Simulation summary

Calculations on triclinic SnPbGe2F8 (space group P1, No. 1) with r2SCAN+rVV10 (remark: doubtful: the cell and its end members may not have kept one structure) yield a mixing enthalpy with respect to P21 SnGeF4 and P21 PbGeF4 of -0.210 meV atom⁻¹.